Simulation summary

Within scalar-relativistic r2SCAN, an isolated neutral K–Rb atom pair (lowest electronic state found, the interaction energy over the bare nuclei's repulsion) (remark: not checked against measurements) is found to have a screening function at an interatomic distance of 2 Å of 0.00111, a screening function at an interatomic distance of 2.2 Å of 0.000665, a screening function at an interatomic distance of 2.4 Å of 0.000405, a screening function at an interatomic distance of 2.6 Å of 0.000248, a screening function at an interatomic distance of 2.8 Å of 0.000144 and a screening function at an interatomic distance of 3 Å of 6.71e-05.
Within scalar-relativistic r2SCAN, an isolated pair of neutral N and S atoms (lowest electronic state found, the interaction energy over the bare nuclei's repulsion) (remark: not checked against measurements) is found to have a screening function at an interatomic distance of 0.35 Å of 0.171, a screening function at an interatomic distance of 0.4 Å of 0.138, a screening function at an interatomic distance of 0.45 Å of 0.114, a screening function at an interatomic distance of 0.5 Å of 0.0956, a screening function at an interatomic distance of 0.6 Å of 0.0703 and a screening function at an interatomic distance of 0.7 Å of 0.0511.